First-principles data

Task: estimate the r2SCAN+rVV10 result for the ligand transfer F* + SiCl4 → Cl* + SiFCl3, which hands Cl to a top Sn atom (originally bonded to 5 O and 1 F) on fluorinated rutile SnO₂(110) surface with F coverage of 9.3 nm⁻² (in-plane supercell area: 1.29 nm2) (remark: sensitive to the slab's thickness).
Answer: chlorine-tin distance in the transition-state geometry, for the bond that forms 2.70 angstrom, silicon-fluorine distance in the transition-state geometry, for the bond that forms 1.84 angstrom, r(Si-Cl) at the TS, bond broken 2.22 angstrom, r(F-Sn) at the TS, bond broken 2.16 angstrom and minimum possible magnitude of the TS imaginary frequency 51 1/cm